DFT results

Co₃Al/amorphous Al₂O₃ interface by DFT-r2SCAN (remark: a learned potential made the glass; this method failed a lab check: effective work function on HfO₂) => WF_eff 4.02 eV
MnSi3 on amorphous Al2O3 by DFT-r2SCAN (remark: a learned potential made the glass; this method failed a lab check: effective work function on HfO₂) => WF_eff 4.10 eV
Hf3Ag on amorphous ZrO2 by DFT-r2SCAN (remark: a learned potential made the glass; this method failed a lab check: effective work function on HfO₂) => WF_eff 3.72 eV
Os₃Ga/amorphous HfSiO₄ interface by DFT-r2SCAN (remark: a learned potential made the glass; this method failed a lab check: effective work function on HfO₂) => WF_eff 4.18 eV